First-principles data

formula & case & theory & remark & result \\
\hline
V_O with added Cl near the a-SiO$_2$/a-InGaZnO$_4$ interface & depth in a-InGaZnO$_4$ = 3.3 Å, relative to interface 1 & HSE06 & one site in one model & M$_{tot}$ (spin) for charge state +1 0.00 μB; shortest bond distance from the Cl atom, to a neighbouring Zn, charge state +1 2.379 Å; intrinsic atomic orbital (IAO) partial charge of Cl in charge state +1 -0.26 e \\
regular silicon-silicon bond near the interface of SiO$_2$ with (001) silicon (structural model 2) & d = 1.9 Å into Si from interface 1, site coordinated by 2 O and 2 Si atoms & HSE06 & one site in one model & M$_{tot}$ (spin) for charge state +2 0.00 μB; d$_{min}$(Si–Si) across the vacancy, q = +2 2.68 Å \\
V_O with added N near the a-HfO$_2$/a-In$_3$GaZn$_2$O$_8$ interface & depth in a-HfO$_2$ = 0.0 Å, relative to interface 2 & HSE06 & one site in one model & M$_{tot}$ (spin) for charge state +3 0.00 μB; shortest bond distance from the N atom, to a neighbouring O, charge state +3 1.42 Å; intrinsic atomic orbital (IAO) partial charge of N in charge state +3 -0.16 e \\
O vacancy plus added H and F near the interface between amorphous Al$_2$O$_3$ and the amorphous InGaZnO$_4$ beneath it & depth in a-InGaZnO$_4$ = 0.7 Å, relative to interface 2 & HSE06 & one site in one model & M$_{tot}$ (spin) for charge state 0 0.00 μB \\